Calculated properties

| formula | space group | system | method | remark | result |
|---|---|---|---|---|---|
| half-Heusler HfCoBi | F-43m | (110) surface | r²SCAN | on (110), with the saddle 0.96 eV below the gas | energy barrier for dissociating gaseous NH3 on the surface (r²SCAN) 0.00 eV |
| NaMnCrF6 | P321 | - | r2SCAN+U | - | particle elongation (Gibbs–Wulff construction) 1; flatness of the minimum-surface-energy crystal shape 1.504; surface area fraction of the dominant form on the equilibrium crystal shape 53 %; Wulff-averaged surface energy 0.61 J m-2; E_f of a 5 nm nanoparticle -2.982 eV atom⁻¹; particle sphericity from the Wulff construction 0.91 |
| NiVTe2 | Pmna | - | r2SCAN+rVV10 | - | interlayer sliding barrier 4.48 meV/Å²; interlayer sliding barrier (at the harder gap if there are two) 4.48 meV/Å² |
| Al3BN4 | Cm | - | r²SCAN | - | density 3.30 g/cm3; E_hull (compound itself excluded from the hull) 259 meV atom⁻¹; E_coh per atom 5.82 eV atom⁻¹ |
| Sr4Zr3O10 | Fmm2 | (100) face | r²SCAN | perhaps lowered by a distortion | surface energy σ 1.1 J m-2 |
| RuGe | Pm-3m | - | r²SCAN | - | magnetization M 0.0 Bohr magnetons per atom |
| TbCuSi2 | Cmcm | (150) face | PET-MAD, on structures that it relaxed and DFT didn't | on (150), O next to Tb, H to Si and Tb | ΔE‡(H2O* dissociation, MLIP//MLIP) 0.59 eV; energy of the H2O dissociation transition state, optimised and evaluated with a machine-learned interatomic potential -0.28 eV; E_ads(dissociated H2O, adjacent fragments, MLIP//MLIP) -0.96 eV |
| Hg2Mo2O7 | P-1 | - | HSE06 | - | computed smallest direct band-gap energy Eg,dir 3.39 eV; computed Eg (with SOC) 3.41 eV; density 6.68 g/cm3; E_hull (compound itself excluded from the hull) 9 meV atom⁻¹ |
| Ti12Ga8PN3 | R32 | spin-unpolarized | r²SCAN | - | atomic volume 14 Å^3/atom |
| SrH(OH) | P2_1/m | - | r2SCAN+U ΔSCF, scaled to measurement | - | est. first 4f-to-5d transition energy of Ce(III) in absorption 3.00 eV |
| Sc7TaMo12O48 | P1 | - | r²SCAN | - | ΔHf -2.6 eV atom⁻¹ |
| LaNi6Si4 | P-6m2 | (30-31) face, spin-unpolarized | r²SCAN | - | surface energy σ 1.6 J m-2 |
| BaAg2O2 | I4_1/amd | - | HSE06 | - | computed smallest direct band-gap energy Eg,dir 3.09 eV; computed Eg (with SOC) 2.96 eV; density 6.78 g/cm3; E_hull (compound itself excluded from the hull) 14 meV atom⁻¹ |
| WCo23Rh24As24 | Pm | - | r²SCAN | - | modulus of elasticity in shear 59 GPa; elastic modulus 162 GPa |
| Mn5Ni8Sn3 | R-3m | - | r²SCAN | - | atomic volume 13 Å^3/atom |
| Hf2ZrSi2 | P4/mbm | (211) surface | r²SCAN | - | surface energy σ 2.0 J m-2 |